Simulation summary

When stibnite Sb₂S₃ [Pnma, no. 62] (ε_biax = +4.5% in the (001) plane, all other strains zero) is calculated with PET-OMat-S+D3(BJ) (machine-learned potential) (remark: without LO-TO splitting), the highest-frequency Γ mode without LO–TO splitting is 324 cm^-1.
We ran LDA on HgAlSBr [P3m1, no. 156] (remark: without LO-TO splitting) and found that its highest-frequency Γ mode without LO–TO splitting is 513 cm^-1.
We ran r2SCAN on the Mo-Cr-Al compound MoCr₂Al [Fm-3m, no. 225] (remark: doubtful; without LO-TO splitting) and found that its highest-frequency Γ mode without LO–TO splitting is 354 cm^-1.
We ran PBEsol on In₂Au₃Sb₅ (indium gold antimonide) [R3m, no. 160] (remark: without LO-TO splitting) and found that its highest-frequency Γ mode without LO–TO splitting is 168 cm^-1.
When CdZnSSe [P3m1] (-0.8% biaxial strain in the (0001) plane) is calculated with r2SCAN (remark: without LO-TO splitting), the highest-frequency Γ mode without LO–TO splitting is 332 cm^-1.
We ran r2SCAN+D3(BJ)-ATM on Be₂CdZnO₄ (beryllium cadmium zinc oxide) [P3m1, no. 156] (remark: without LO-TO splitting) and found that its highest-frequency Γ mode without LO–TO splitting is 979 cm^-1.
When In2Al2NP3 [Pmm2] is calculated with GFN1-xTB (tight binding) (remark: without LO-TO splitting), the highest-frequency Γ mode without LO–TO splitting is 450 cm^-1.
When ZrTi₂B₆ (zirconium titanium boride) [R-3m, no. 166] (lattice parameters set to Ti₂GaB₆ values) is calculated with HSE06 (remark: without LO-TO splitting), the highest-frequency Γ mode without LO–TO splitting is 991 cm^-1.
We ran PBEsol on V3TaN [Pm-3m] (remark: without LO-TO splitting) and found that its highest-frequency Γ mode without LO–TO splitting is 654 cm^-1.
When Sr₂Au₃Ge (strontium gold germanide) [R-3m, no. 166] is calculated with MACE-MPA-0 (machine-learned potential) (remark: without LO-TO splitting), the highest-frequency Γ mode without LO–TO splitting is 119 cm^-1.
We ran HSE06 on the Nb-Ni-Sn compound NbNiSn [F-43m, no. 216] (4.5 GPa) (remark: without LO-TO splitting) and found that its highest-frequency Γ mode without LO–TO splitting is 235 cm^-1.
When the Zr-In-Al compound Zr₂InAl [P4/mmm, no. 123] (biaxially strained by -0.5% in the (100) plane) is calculated with PET-MAD-S 1.6 (machine-learned potential) (remark: without LO-TO splitting), the highest-frequency Γ mode without LO–TO splitting is 310 cm^-1.
We ran PET-OMat-S (machine-learned potential) on D022 TaNi₃ (biaxially strained by -2.4% in the (100) plane) (remark: without LO-TO splitting) and found that its highest-frequency Γ mode without LO–TO splitting is 255 cm^-1.
When AlInS₂ (aluminum indium sulfide) [R-3m, no. 166] is calculated with PBEsol (remark: without LO-TO splitting), the highest-frequency Γ mode without LO–TO splitting is 392 cm^-1.
When Mn [R-3m, no. 166] (15 GPa) is calculated with HSE06 (remark: without LO-TO splitting), the highest-frequency Γ mode without LO–TO splitting is 305 cm^-1.
When Ba₂LuSbO₆ [Fm-3m, no. 225] is calculated with r2SCAN (remark: without LO-TO splitting), the highest-frequency Γ mode without LO–TO splitting is 757 cm^-1.
We ran SevenNet-l3i5 (machine-learned potential) on MgAg2SiS4 [I-42m] (remark: without LO-TO splitting) and found that its highest-frequency Γ mode without LO–TO splitting is 489 cm^-1.
We ran r2SCAN on hcp Ru [P6₃/mmc, no. 194] ([11-20] axis strained uniaxially by -1.5%) (remark: without LO-TO splitting) and found that its highest-frequency Γ mode without LO–TO splitting is 256 cm^-1.
We ran PET-OMat-S (machine-learned potential) on MgHgZn₂Se₄ (magnesium mercury zinc selenide) [P-4m2, no. 115] (biaxially strained by -4.5% in the (001) plane) (remark: without LO-TO splitting) and found that its highest-frequency Γ mode without LO–TO splitting is 329 cm^-1.
We ran PBEsol on Ca₄PbTe₅ (calcium lead telluride) [I4/mmm, no. 139] (1 GPa) (remark: without LO-TO splitting) and found that its highest-frequency Γ mode without LO–TO splitting is 191 cm^-1.
We ran HSE06 on Ta₂WSiC₄ [P3m1, no. 156] (biaxially strained by +0.8% in the (0001) plane) (remark: without LO-TO splitting) and found that its highest-frequency Γ mode without LO–TO splitting is 741 cm^-1.
We ran HSE12 on kotulskite (PdTe) [P6₃/mmc, no. 194] (remark: without LO-TO splitting) and found that its highest-frequency Γ mode without LO–TO splitting is 183 cm^-1.
When Y₄Se₃SCl₄ [Fmm2, no. 42] (shear strain of +2.25% between the [100] and [001] directions) is calculated with PET-MAD-S 1.6+D3(BJ) (machine-learned potential) (remark: without LO-TO splitting), the highest-frequency Γ mode without LO–TO splitting is 276 cm^-1.
When Hf₃SiO₈ [P-43m, no. 215] is calculated with r2SCAN (remark: without LO-TO splitting), the highest-frequency Γ mode without LO–TO splitting is 836 cm^-1.